DFT results

Task: estimate the DFT (r2SCAN) result for the (001) facet of Bi1 Hf1 Ta1 (P4/nmm) (slab: large).
Answer: energy of hydrogen adsorption with the regularized-restored SCAN (r²SCAN) functional -0.52 eV

Q: What does DFT (r2SCAN) give for the (114) facet of Au7 Cd1 (I4/mmm) (slab: large)?
A: The energy of hydrogen adsorption with the regularized-restored SCAN (r²SCAN) functional is 0.13 eV, the energy of oxygen adsorption with the regularized-restored SCAN (r²SCAN) functional is 1.76 eV and the r2SCAN adsorption energy of H relative to that of O is -1.63 eV.

Q: What does DFT (r2SCAN) give for the (001) facet of As4 Au30 Ni1 P28 Tl16 Zn1 (Pm)?
A: The energy of hydrogen adsorption with the regularized-restored SCAN (r²SCAN) functional is -0.17 eV, the ΔE_CO* (r2SCAN) is -1.45 eV and the ΔE(H*) − ΔE(CO*) computed with r2SCAN is 1.29 eV.

Q: What does DFT (r2SCAN) give for Al11 Cu2 Pd24 Ta1 Zn10 (P3̄m1)?
A: The energy of hydrogen adsorption with the regularized-restored SCAN (r²SCAN) functional is -0.40 eV, the energy of nitrogen adsorption with the regularized-restored SCAN (r²SCAN) functional is -1.44 eV and the r2SCAN adsorption energy of H relative to that of N is 1.04 eV.

Q: What does DFT (r2SCAN) give for the (110) facet of Mg1 N3 Zr2 (I4/mmm) (slab: large)?
A: The energy of hydrogen adsorption with the regularized-restored SCAN (r²SCAN) functional is 0.04 eV.

Q: What does DFT (r2SCAN) give for the (001) facet of Ga1 Ge3 Ir3 Pt1 (Pm)?
A: The energy of hydrogen adsorption with the regularized-restored SCAN (r²SCAN) functional is -0.70 eV, the ΔE_OH* (r2SCAN) is -0.46 eV and the ΔE(H*) − ΔE(OH*) computed with r2SCAN is -0.24 eV.

Task: estimate the DFT (r2SCAN) result for the (112̄0) facet of Te4 Zr3 (P6₃/m) (slab: large).
Answer: energy of hydrogen adsorption with the regularized-restored SCAN (r²SCAN) functional -1.07 eV, energy of nitrogen adsorption with the regularized-restored SCAN (r²SCAN) functional -2.42 eV and r2SCAN adsorption energy of H relative to that of N 1.35 eV

Task: estimate the DFT (r2SCAN) result for the (0001) facet of Al2 Ge2 Tm1 (P6₃/mmc).
Answer: energy of hydrogen adsorption with the regularized-restored SCAN (r²SCAN) functional -0.12 eV, energy of nitrogen adsorption with the regularized-restored SCAN (r²SCAN) functional 0.44 eV and r2SCAN adsorption energy of H relative to that of N -0.55 eV